Simulation summary

WC predicts that Mn substituting for W in hexagonal WO3 (P6/mmm) (1 in 6) (remark: doubtful: it includes the strain energy of another functional's geometry) has a ΔE_sub of 5.79 eV. optB88-vdW predicts that PdTi2Ge2(100) surface (P4/mbm, #127) (6.4 Å film) has a workfunction of 3.63 eV. GGA-PBEsol predicts that a neutral Bi interstitial in YRh2Bi2 (Pmmn) (30-atom cell, from the pure elements) has a defect formation enthalpy ΔHf of 1.82 eV. r²SCAN gives BaCaAg2Zn2(11-20) surface (P-3m1, #164) (9.3 Å film) a calculated energy band gap of 0.00 eV.